Simulation summary

r²SCANh run on Ba₆Al₄(B₆O₁₃)(B₆O₁₄)(BO₃)₂ (space group P1̄, No. 2) finished: formation energy = -2.99 eV atom⁻¹
r²SCAN0 run on brownmillerite-type Sr₂Co₂O₅ (space group Ima2, No. 46) finished: formation energy = -2.30 eV atom⁻¹